With r²SCAN, we obtain for substitutional Ni on Si sites at the (131) twin boundary of C54-TiSi2 (substituted atom: Si, distance to boundary plane: 1.5 Å, area per solute: 0.73 nm², axis convention: a < b < c) (remark: not checked against measurements) an E_seg relative to a substitutional site in bulk TiSi2 (negative if bound) of -0.72 eV. With r²SCAN, we obtain for Ru substituting for Si at the coincidence interface of C54 TiSi2(001) with bcc Ta(110) (1 solute atom per 1.18 nm², 6:15 surface cell match, 10.7° rotation, Ta strained by 1.6% and 0.2%, a < b < c setting) (remark: not checked against measurements; an idealized interface, with no sites tried inside the Ta) a minimum segregation energy over all sites, relative to a substitutional site in bulk TiSi2 (negative if bound) of -2.43 eV.